[harmonic transition-state theory on rev-vdW-DF2] the reaction Ru(C6H6)(chd)* → Ru(cyclo[CCHCHCHCHCH])(chd)* + H* on Ru(10-15) precovered with 5.9 O per nm², 1.69 nm² cell, chd: 1,3-cyclohexadiene (remark: this method missed its lab check on clean surfaces' barriers; the layer rearranges into a higher form than its reference, and a lower one may exist; the search may have missed a lower arrangement of the layer; may be too fast, as any rise to the separated fragments isn't counted): log10 of the reaction probability per collision from the gas (300 °C, if the layer doesn't block it) = 0.0
[HSE] A-La₂O₃, nearest-neighbor F_{O}–Ge_{La} pair, charge -1, spin 1/2, on the O site with 4 La at a mean 2.39 Å, about C1 symmetry, nucleus: O with 1 Ge at 1.99 Å and 5 La at 2.63 to 2.96 Å, 1.99 Å from the atom with the most spin (remark: this charge is never the stable one): net p spin on the atom (in its PAW sphere) = 0.027 electrons
[r2SCAN ΔSCF] zinc-blende GaAs in F-43m, Be on Ga's site next to a vacancy of As, charge 0, atom: Be with 3 As at 2.21 Å, part of the defect (remark: such values missed their lab check, which had only other elements; one k-point can split like atoms by about 0.3 eV; functionals differ on Be's initial-state shifts): initial-state part of the Be 1s shift (relative to Be on Ga's site at charge -1) = 0.54 eV, final-state (screening) part of the Be 1s shift (relative to Be on Ga's site at charge -1) = 0.19 eV
[r²SCAN] C54 TiSi₂ (131) twin boundary with Mg substituting for Ti, 1.37 solute atoms per nm², with a the shortest axis and c the longest: shortest Mg-Si distance = 2.54 Å, shortest Mg-Ti distance = 3.10 Å, Bader charge of the Mg solute = 1.62 e, expansion normal to the boundary, relative to the clean one = 0.06 Å
[PBE0-D3(BJ) on r2SCAN+rVV10 geometries] La₂Si₂O₇ (amorphous), one H2 molecule, at one cell's bottleneck, in a ring of 3 La, 1 Si and 4 O atoms, centred 1.73 Å from the nearest atom of the undisturbed glass, closest contact H to O 1.99 Å (remark: not checked against measurements; a learned potential made the glass; bonds of the glass change; a lower path may be missing): barrier to permeation (highest point of the easiest path through the glass, relative to the free gas) = 0.99 eV, barrier to diffusion (highest point of the easiest path through the glass, relative to the lowest site) = 1.09 eV
[ωB97X-D3(BJ)] gaseous PtMe3(NH2)⁺, doublet, cation of: amidotrimethylplatinum: Pt-C distance (center to ligand) = 2.012 Å, Pt-N distance = 2.092 Å, smallest C-Pt-C angle = 90 degrees, largest C-Pt-C angle = 99 degrees, smallest C-Pt-N angle = 94 degrees, largest C-Pt-N angle = 173 degrees
[ωB97X-D3(BJ)] exchange reaction HfH₂I₂(g) + BH₃(g) → HfH₃I(g) + BH₂I(g): Hf-H distance (new bond in the first product) = 1.84 Å, Hf-H Mayer bond order (new bond in the first product) = 0.97, Hirshfeld charge on the Hf in the first product = 0.66 e, B-I distance (new bond in the second product) = 2.10 Å, B-I Mayer bond order (new bond in the second product) = 1.36, Hirshfeld charge on the B in the second product = 0.12 e
[PBEsol ΔSCF on r2SCAN+rVV10 geometries] bare β-Si3N4(0001), surface Si atom (bonded to 3 N, and to O of the adsorbate; 0.3 Å below the adsorbate-free surface's top heavy atom; Si-N 1.70 to 1.76 Å, Si-adsorbate O 1.65 Å) beside intact adsorbed Si(OEt)4, coverage 0.67 per nm² (remark: its lab check passed, but had no case like this; the surface is metastable, as it has a lower form; partly dissociated, with a bond stretched by over 18%): core-level Si 2p3/2 binding energy (from the vacuum level of the adsorbate-free surface, calibrated to one measured line) = 107.65 eV, core-level Si 2p3/2 binding-energy shift (relative to the substrate's own line) = 0.93 eV
[r2SCAN on r2SCAN+rVV10 geometries] AlN(101̄0) with one NH₂ adsorbed at each top-layer Al site and one H at each top-layer N site, intact adsorbed WF6, surface concentration Γ = 1.08 nm⁻² (remark: at best metastable, as a reacted form is lower; a bond of the surface opens): shift of the vacuum level by the adsorbate (relative to the adsorbate-free surface) = 2.01 eV
[PBEsol + Kubo-Greenwood] Ir in Fm-3m, randomly placed Ti atoms on Ir sites, 12.0 per 100 lattice sites, atoms at rest, averaged over directions (remark: spin-orbit coupling, which is left out, would probably raise it): residual resistivity = 38.5 μΩ cm, residual resistivity per defect concentration = 3.2 μΩ cm per % of sites
[r2SCAN+rVV10] Er-doped antipolar orthorhombic Pbca Hf₀.₅Zr₀.₅O₂ with 6.25% Er on the cation sites and 1.56% charge-compensating O vacancies on the O sites, lattice-matched to the polar phase's (111) plane under +2% biaxial strain, own minimum-energy orientation, cation disorder from a single Hf₁₅Zr₁₅Er₂O₆₃ SQS (remark: not checked against measurements; 4f levels left out): computed band gap (counting any defect levels) = 4.0 eV
[transition-state theory on r2SCAN+rVV10] Cr_1 on monolayer WS₂ (remark: this method missed its lab check on barriers): rate per path of hopping in the easiest direction (25 °C) = 3.1e+09 s⁻¹, rate per path of hopping in the easiest direction (100 °C) = 1.3e+10 s⁻¹, rate per path of hopping in the easiest direction (250 °C) = 6.8e+10 s⁻¹, rate per path of hopping in the easiest direction (400 °C) = 1.7e+11 s⁻¹
[HSE06-D3(BJ)//r2SCAN+rVV10] bare (100) facet of MgO, ligand transfer O* + PF5 → O-PF4* + F*, which hands F to a top Mg atom (originally bonded to 5 O), surface area of 1.41 nm² per cell (remark: not checked against measurements): adsorption energy before reaction (negative if bound) = -2.94 eV
[optB86b-vdW on r2SCAN geometries] TiC in Fm3̄m, no. 225, Taᵢ (remark: not checked against measurements; it pushes an atom of Ti off its site): solution energy (against bulk Ta) = 7.57 eV
[HSE] monoclinic ZrO2 in P21/c, C on O's site next to Cl on O's site, charge 0, spin 1/2, on the O site with 4 Zr at a mean 2.21 Å and the O site with 3 Zr at a mean 2.09 Å, about C1 symmetry, nucleus: Zr with 6 O at 2.03 to 2.22 Å and 1 Cl at 2.44 Å, 4.71 Å from the atom with the most spin (remark: this charge is never the stable one; the isotropic part lacks core polarization): axial ⁹¹Zr hyperfine coupling b (A∥ = a + 2b) = -2.42 MHz
[r²SCAN] non-crystalline In–Ga–Zn oxide with [In]:[Ga]:[Zn] = 5:1:6, Zn atom (bonded to 4 O; 2.83 Å from the defect) at an O vacancy (charge 0; the missing O was bonded to 1 In and 2 Zn; nearest metals In at 1.3 Å, Zn at 1.7 Å, Zn at 2.7 Å, Zn at 2.8 Å and Zn at 3.2 Å) (remark: not checked against measurements; a learned potential made the glass; includes a lasting rearrangement of the glass; with the core hole its sign may differ): initial-state Zn 1s binding-energy shift (relative to its element's mean in the defect-free film) = 0.02 eV, initial-state Zn 1s binding-energy shift (relative to the same atom without the defect) = -0.25 eV